CoAu<sub>2</sub>SnIn (P3m1, no. 156), spins alternating (10-10) planes by PBEsol => DOS near E<sub>F</sub> (about ±0.4 eV) 0.721 states/eV per atom, highest spin moment of any atom 0.748 Bohr magnetons, ΔE vs. the FM-initialized calculation 3.31 meV per Co atom
BiS (bismuth monosulfide) (P-3m1, no. 164), +1.2% shear strain between [1-100] and [0001] by rev-vdW-DF2 (remark: doubtful) => DOS near E<sub>F</sub> (about ±0.4 eV) 0.162 states/eV per atom
CsUCuSe<sub>3</sub> (Cmcm, no. 63), +1.5% biaxial strain in the (100) plane by LDA => DOS near E<sub>F</sub> (about ±0.4 eV) 1.094 states/eV per atom, spin polarization near the Fermi level 97.23 %, highest spin moment of any atom 1.849 Bohr magnetons, energy relative to the unstrained structure 3.282 meV/atom, direction-averaged in-plane stress σ<sub>ip</sub> (positive for tension) 1.250 GPa
NbSeS (P-3m1), P-3m1 order with 38% unlike pairs by GFN1-xTB (tight binding) => DOS near E<sub>F</sub> (about ±0.4 eV) 0.989 states/eV per atom, energy relative to the P-3m1 ordering with 25% unlike pairs -24.01 meV/atom
ZrTaV4 (I-4m2) by HSE06 (remark: doubtful: the average over energy may be far from the value at the Fermi level itself, and can even change the other way) => DOS near E<sub>F</sub> (about ±0.4 eV) 1.232 states/eV per atom
Mg<sub>4</sub>BC (P3m1, no. 156) by r2SCAN => DOS near E<sub>F</sub> (about ±0.4 eV) 0.274 states/eV per atom
CaPdIn<sub>4</sub> (Cmcm, no. 63) by LDA => DOS near E<sub>F</sub> (about ±0.4 eV) 0.380 states/eV per atom
TaW3Se8 (P-6m2), +1.6% biaxial strain in the (0001) plane by r²SCAN+rVV10 => DOS near E<sub>F</sub> (about ±0.4 eV) 0.196 states/eV per atom
GeIn<sub>4</sub>STe<sub>6</sub> (P-3m1, no. 164), -3% biaxial strain in the (0001) plane by rev-vdW-DF2 => DOS near E<sub>F</sub> (about ±0.4 eV) 0.384 states/eV per atom, energy relative to the unstrained structure 9.989 meV/atom, direction-averaged in-plane stress σ<sub>ip</sub> (positive for tension) -1.822 GPa
CrCu<sub>3</sub> (I4/mmm, no. 139), on the lattice of CrAu3 by LDA => DOS near E<sub>F</sub> (about ±0.4 eV) 0.437 states/eV per atom, highest spin moment of any atom 3.598 Bohr magnetons, E<sub>MCA</sub> (positive: easy axis, negative: easy plane) -0.014 meV/atom, magnetocrystalline anisotropy energy per unit volume (positive values favor an easy axis) -0.137 MJ/m³, atomic orbital magnetic moment (most magnetic element) -0.022 Bohr magnetons
Hf2RuAl3 (P63/mmc) by AM05 => DOS near E<sub>F</sub> (about ±0.4 eV) 0.757 states/eV per atom
Ni<sub>3</sub>AuSn<sub>2</sub> (P6<sub>3</sub>/mmc, no. 194) by LAK => DOS near E<sub>F</sub> (about ±0.4 eV) 0.510 states/eV per atom